vapor-phase conversion of TiH2I2 and AlH3 into TiH3I and AlH2I by exchange of ligands; PW6B95-D3(BJ)//ωB97X-D3(BJ) (remark: not checked against measurements); reaction enthalpy at 298 K: 48.0 kJ/mol
alpha-Al2O3 [R-3c], interstitial Ni, net spin 0 μB at charge 0 and 1 μB at charge -1; HISS (remark: one charge is never the lowest (negative U); this method missed its lab check); transition level above valence band (0/-1): 8.95 eV; transition level below conduction band (0/-1): 0.49 eV
atomic H on NiSi2(111), Si termination, precovered by 2.6 Si per nm², 1.15 nm² cell; rev-vdW-DF2; shortest bond from adsorbate H to surface Si: 1.50 Å
the gas-phase dissociation Sc(OH)(OiPr)2⁺ → Sc(OH)(OiPr) + OiPr⁺ (rearranged); ωB97M-V//ωB97X-D3(BJ) (remark: not checked against measurements); dissociation energy at 0 K: 1.79 eV
4H-SiC [P63mc], Al on Si's site next to interstitial F, on the hexagonal site of Si, net spin 1 μB at charge -1 and 0 μB at charge -2; r²SCAN (remark: one charge is never the lowest (negative U); the pair isn't bound at some charges; this method missed its lab check); transition level above valence band (-1/-2): 0.77 eV; transition level below conduction band (-1/-2): 1.83 eV
wurtzite AlN [P63mc], complex formed by carbon at the nitrogen position and magnesium at the aluminum position, charge -1, spin 1/2, about C3v symmetry, nucleus: Mg with 3 N at 2.01 to 2.02 Å and 1 C at 2.16 Å, part of the defect, 2.16 Å from the atom with the most spin; HSE; quadrupole coupling eQVzz/h of ²⁵Mg: 14.1 MHz; field-gradient asymmetry η: 0.00; net spin on the atom (in its Voronoi cell): 0.083 electrons; net s spin on the atom (in its PAW sphere): 0.006 electrons; net p spin on the atom (in its PAW sphere): 0.019 electrons; net d spin on the atom (in its PAW sphere): 0.007 electrons
ZB GaAs, complex formed by a gallium-on-arsenic antisite and a lithium interstitial, charge 0, Cs but nearly C3v symmetry; RPBE at r²SCAN's lattice; bond length Li-Ga (the shortest at the defect, 64-site cell, one k-point): 2.489 Å
W [Im-3m], interstitial-interstitial C–O complex, 108-site supercell, 2.95 Å apart, sharing 1 host neighbour, C beside 6 W, O beside 4 W; r²SCAN; change in the relaxation volume on pairing: -0.9 Å³; largest displacement of a host atom: 0.41 Å; Bader charge of C: -1.64 e; shortest C-W distance: 1.96 Å; Bader charge of O: -1.29 e; shortest O-W distance: 1.95 Å
H(ads) on RhAl(110) with Al/Rh termination and 7.9 P(ads) per nm² already present, 1.01 nm² cell; rev-vdW-DF2 (remark: the surface itself rearranges; the layer rearranges into a lower form than its reference; the search may have missed a lower arrangement of the layer); net Bader charge on the adsorbate: -0.40 e; work function change on adsorption: -0.21 eV; highest harmonic wavenumber of the adsorbate: 2201 cm-1
cubic diamond (C), substitutional oxygen atom, net spin 0 μB at charge +2 and 1 μB at charge +1; r²SCAN (remark: one charge would lose its carrier to a band); mass-weighted displacement ΔQ between the charge states (+2/+1): 1.36 amu^½ Å; largest displacement of an atom between the charge states (+2/+1): 0.25 Å
interface-adjacent O vacancy for o-Hf0.5Zr0.5O2(100) on a-SiO2, 1.8 Å into the orthorhombic Hf0.5Zr0.5O2 from interface 1; HISS (remark: one site in one model; shallow levels aren't counted; the defect moves or rebonds away from this site); stable charge with the Fermi level at the VBM of orthorhombic Hf0.5Zr0.5O2: 2 e; stable charge with the Fermi level at the CBM of orthorhombic Hf0.5Zr0.5O2: -2 e
O vacancy with one H inside, in amorphous SnZnO (cation ratio Sn:Zn = 1:2), charge +1, with H bonded to Zn at 1.69 Å, Sn at 1.86 Å, and 2.64 Å from the nearest O; r²SCAN (remark: a learned potential made the glass; this method's wavenumbers just missed their lab check); highest harmonic wavenumber of H: 1660 cm-1; Bader charge of H: -0.44 e
reaction Rh(CH2CHCHCH2)(Cp)* → Rh(cyclo[CCHCHCHCH])(CH2CHCHCH2)* + H* on Rh(211); harmonic transition-state theory on rev-vdW-DF2 (remark: this method missed its lab check on barriers; an adsorbate's ring lies on the surface, and has nearly left its metal); log10 of the backward rate constant in s⁻¹ (300 °C, per site at unit coverages): 0.0
boron diffusion along the CSL heterointerface of Rh(111) and β-phase Si3N4(0001), matched at 25:3 surface cells, rotated by 30°, Si3N4 strained by 2% and 2%; r²SCAN (remark: this method missed its lab check; an idealized interface); segregation energy from its most stable site in bulk Rh (negative if bound): -0.88 eV
amorphous Ga-Zn mixed oxide with a molar Ga-to-Zn ratio of 1:1, O atom (bonded to 1 Ga and 2 Zn; 3.78 Å from the defect) at an O vacancy (charge +2; the missing O was bonded to 3 Ga; nearest metals Ga at 1.8 Å, Ga at 2.2 Å, Ga at 2.5 Å, Zn at 2.9 Å and Zn at 3.8 Å); r²SCAN (remark: not checked against measurements; a learned potential made the glass; includes a lasting rearrangement of the glass; without the cell's charged background, about 0.2 eV higher per unit of positive charge; with the core hole its sign may differ); initial-state O 1s binding-energy shift (relative to its element's mean in the defect-free film): -0.35 eV; initial-state O 1s binding-energy shift (relative to the same atom without the defect): -0.01 eV
the gas-phase protolysis MoHCp(CO)3 + HCOOH → MoH(HCOO)(CO)3 + CpH; PW6B95-D3(BJ)//ωB97X-D3(BJ) (ωB97X-V for some structures) (remark: the same calculation in ωB97M-V missed its lab check on transition metals' reaction enthalpies); reaction enthalpy at 298 K: 132.6 kJ/mol
vanadium aluminum carbide (V2AlC) [P63/mmc], gold at the vanadium position; r²SCAN; magnetic moment of Au: 0 μB; relaxation volume: 7.2 Å³; shortest Au-C distance: 2.43 Å; shortest Au-Al distance: 2.48 Å; shortest Au-V distance: 2.93 Å
bare tetragonal SrTiO3(001), TiO2-ended, recoil ejection of O from the surface, kick along the outward normal to the O atom, which has 2 O-Sr and 2 O-Ti bonds to the surface and is outermost, 1.21 nm² cell at 0 K; r²SCAN molecular dynamics (remark: not checked against measurements); outward kinetic energy left to the O once it has escaped (estimated after a recoil of 10.23 eV): 0.09 eV; outward kinetic energy left to the O once it has escaped (estimated after a recoil of 10.79 eV): 0.63 eV; outward kinetic energy left to the O once it has escaped (estimated after a recoil of 12.63 eV): 2.57 eV
gas-phase ion-pair formation e⁻ + Mg(SiMe3)Cl → MgCl⁻ + SiMe3⁺ + e⁻; ωB97M-V//ωB97X-D3(BJ) (remark: not checked against measurements); thermochemical threshold energy at 0 K: 6.96 eV
Mo [Im-3m], Ta randomly substituted for Mo, 6.0 per 100 lattice sites, atoms at rest, averaged over directions; LDA + Kubo-Greenwood on PBEsol geometries (remark: spin-orbit coupling, which is left out, would probably raise it); residual resistivity: 2.4 μΩ cm; residual resistivity per defect concentration: 0.40 μΩ cm per % of sites
SiH2I2* → SiH2I* + I* step on Si-terminated Mo3Si(110) at a PF3 precoverage of 3.7 nm⁻², 1.35 nm² cell; harmonic transition-state theory on r²SCAN+rVV10//rev-vdW-DF2 (remark: the same calculation in rev-vdW-DF2 missed its lab check on clean surfaces' barriers; the layer rearranges into a higher form than its reference, and a lower one may exist; only an estimate, as no saddle converged); log10 of the forward rate constant in s⁻¹ (200 °C): 11.6; log10 of the forward rate constant in s⁻¹ (300 °C): 11.7; log10 of the forward rate constant in s⁻¹ (400 °C): 11.8; log10 of the backward rate constant in s⁻¹ (300 °C, per site at unit coverages): 5.4; log10 of the reaction probability per collision from the gas (300 °C, if the layer doesn't block it): 0.0
amorphous In-Zn oxide (In:Zn = 2:1), O atom (neighbours Zn at 1.92 Å (which has 4 O), In at 2.05 Å (5 O), In at 2.12 Å (5 O); 2.5 Å from the defect) at an O vacancy (charge +2; the missing O was bonded to 3 In and 1 Zn; nearest metals In at 2.3 Å, In at 2.5 Å, In at 2.6 Å, In at 2.8 Å and Zn at 2.9 Å), 1 eV broadening, energy scale calibrated to ZnO's measured peak; LAK with a full core hole on r²SCAN geometries (remark: such values missed their lab check; a learned potential made the glass; includes a lasting rearrangement of the glass); onset of the O K-edge absorption (where the cross-section reaches 0.25 Mb): 531.04 eV; centroid of the O K-edge absorption (over 528 to 548 eV): 538.38 eV; peak energy of the O K-edge absorption (1st of 5 peaks): 532.8 eV; peak energy of the O K-edge absorption (2nd of 5 peaks): 537.1 eV; peak energy of the O K-edge absorption (3rd of 5 peaks): 539.8 eV; peak energy of the O K-edge absorption (4th of 5 peaks): 542.2 eV
monoclinic ZrO2, complex formed by chlorine at the oxygen position and magnesium at the zirconium position, charge -2, spin 1/2, on the O site with 3 Zr at a mean 2.09 Å, about C1 symmetry; PBEsol on HSE06 geometries; net spin on all the Cl atoms: 0.01 electrons; net spin on all the Mg atoms: 0.00 electrons; net spin on all the O atoms: 0.30 electrons; net spin on all the Zr atoms: 0.69 electrons
Ga dangling bond (backed by three N) with Zn in place of the Ga near the interface of Al2O3 on Al0.25Ga0.75N(0001), 0.8 Å into the Al0.25Ga0.75N from interface 1, the Ga face, (0001), of Al0.25Ga0.75N against Al2O3; HSE (remark: one site in one model); net spin moment (charge state 0): 0.00 μB; length of the Zn atom's shortest bond, to N (charge state 0): 1.960 Å; intrinsic atomic orbital (IAO) charge of the Zn atom (charge state 0): 1.45 e